First-principles data

Calculations on cubic HfNiRuSc (F-43m) with r2SCAN meta-GGA yield a spin-orbit-corrected cohesive energy E_coh of 5.77 eV/atom.
Calculations on hexagonal As2Ru3Sc3Si (P-62m) with r2SCAN meta-GGA yield a real part ε_1 of the complex permittivity for 633 nm light of 9.6 and an ε″(633 nm) of 24.
With r2SCAN meta-GGA, we obtain for orthorhombic Ni2Ta3Zr (Fmm2) a bulk resistivity times mean free path along the axis where the product is largest of 14.1 ×10⁻¹⁶ Ω m².
Calculations on hexagonal CaMgSn (P-62m) with HSE06 hybrid DFT yield a calculated smallest valence-to-conduction band separation at the same k-point of 0.14 eV and a calculated E_gap with SO coupling of 0.00 eV.
Calculations on orthorhombic HfNbSb (Pnma) with r2SCAN meta-GGA yield a C11 of 238 GPa, a C12 of 131 GPa, a C13 of 87.7 GPa, a C22 of 189 GPa, a C23 of 104 GPa and a C33 of 266 GPa.
With r2SCAN meta-GGA, we obtain for cubic CoFeScTa (F-43m) a Co 3d electron count per atom (filled states) of 7.8 and a centroid of the occupied Co 3d PDOS (E_F = 0) of -2.28 eV.
With r2SCAN+U, we obtain for orthorhombic barium ferrate(VI) (Pnma) a net spin moment of 0.00 μB/atom.
With r2SCAN meta-GGA, we obtain for monoclinic ordered AuIn0.5Ga0.5 (P21/m) a colour parameter L* of 92, an a* (CIELAB colour) of 0.00, a b* coordinate in CIELAB colour space of 1 and a C* (CIELAB color) of 1.
Calculations on tetragonal Ge2MnSc2 (P4/mbm) with r2SCAN meta-GGA yield a shortest Ge–Ge bond length of 2.55 Å, a Mn–Ge nearest-neighbor distance of 2.61 Å and a Sc–Ge nearest-neighbor distance of 2.73 Å.
Calculations on trigonal CdO6Sb2 (P-31m) with r2SCAN meta-GGA yield a Cd 4d electron count per atom (filled states) of 10, a DOS-weighted average of E − E_VBM over occupied Cd 4d states of -5.56 eV, a Sb 5s electron count per atom (filled states) of 0.7, a DOS-weighted average of E − E_VBM over occupied Sb 5s states of -7.65 eV, a Sb 5p electron count per atom (filled states) of 1.1 and a DOS-weighted average of E − E_VBM over occupied Sb 5p states of -4.09 eV.
With r2SCAN+U shifted to the HSE06 gap, we obtain for Li2MnF4 (P4322) an ordinary index n_o at 589 nm (E ⊥ c) of 1.44 and a refractive index n in the crystallographic c direction at λ = 589 nm of 1.43.
With r2SCAN meta-GGA, we obtain for CaLa2Pt9 (R-3m) a real part ε_1 of the complex permittivity for 633 nm light of -4.7 and an ε″(633 nm) of 22.
With r2SCAN meta-GGA, we obtain for La2Zn3Si6 (Cmcm) a ΔE_f of -0.40 eV/atom.
Calculations on monoclinic InNbO5Sr (C2/c) with r2SCAN+SOC yield a spin splitting of the valence band of 0.00 meV, a VB spin-splitting coefficient α of 0.00 eV Å, a SOC-induced conduction-band spin splitting of 0.00 meV and a SOC-induced spin-splitting parameter α (conduction band) of 0.00 eV Å.
With r2SCAN meta-GGA, we obtain for triclinic AgF6Sr2 (P-1) a Pugh's ductility index (B/G) of 2.13, a longitudinal wave velocity of 4.52 km s⁻¹, a transverse sound velocity of 2.43 km s⁻¹, a mean sound speed of 2.71 km s⁻¹, a T_Debye of 324 K and a minimal lattice thermal conductivity (k_min) of 0.84 W/mK.
With r2SCAN+rVV10, we obtain for rhombohedral AsLa4Te3 (R-3m) a bulk modulus K of 62 GPa.
With r2SCAN meta-GGA, we obtain for NaCl-type scandium monoselenide (remark: metallic, and in good metals electrons carry most of the heat) a κ_e (Wiedemann–Franz, 300 K) of 11 W/mK, a Pugh's ductility index (B/G) of 1.99, a longitudinal wave velocity of 5.41 km s⁻¹, a transverse sound velocity of 2.97 km s⁻¹, a mean sound speed of 3.31 km s⁻¹, a T_Debye of 361 K and a minimal lattice thermal conductivity (k_min) of 0.85 W/mK.
With r2SCAN+rVV10, we obtain for SrSmInBr6 (P-31c) a Bader partial charge averaged over Sr sites of 1.59 e, a Bader partial charge averaged over Sm sites of 2.03 e, a Bader partial charge averaged over In sites of 0.78 e and a Bader partial charge averaged over Br sites of -0.73 e.
Calculations on Sc2PdSi3 (Fmmm) with r2SCAN meta-GGA yield a Drude plasma energy ħΩ_p of 3.29 eV, a √⟨v_F²⟩ of 3.98 ×10⁵ m/s, a resistivity–mean free path product (ρλ) of 19.0 ×10⁻¹⁶ Ω m², a smallest principal plasma frequency of 3.14 eV, a highest plasma frequency ω_p in any direction of 3.52 eV and a ρλ along the most favorable axis of 16.5 ×10⁻¹⁶ Ω m².
With r2SCAN+rVV10, we obtain for orthorhombic BrCl2Cs5O (Immm) an E_hull of 62 meV/atom, an atomisation energy per atom of 3.06 eV/atom and a crystallographic density D_x of 3.80 g/cm3.
With r2SCAN meta-GGA, we obtain for NdCu4P2 (Pnnm) a N_5d(E_F) of Nd in states/(eV·Nd atom) of 0.30, a N_3d(E_F) of Cu in states/(eV·Cu atom) of 0.073 and a N_3p(E_F) of P in states/(eV·P atom) of 0.17.
Calculations on hexagonal KSe3Ta (P63mc) with r2SCAN+rVV10 yield a N_5d(E_F) of Ta in states/(eV·Ta atom) of 0.095 and a N_4p(E_F) of Se in states/(eV·Se atom) of 0.16.
With r2SCAN meta-GGA, we obtain for orthorhombic Cu2F5Li (Cmcm) an electron effective mass along [100] of 4.1 m₀ and an effective electron mass in the c direction of 7.1 m₀.
Calculations on monoclinic NpRb3S6U2 (C2/m) with HSE06 hybrid DFT yield a calculated smallest valence-to-conduction band separation at the same k-point of 0.60 eV.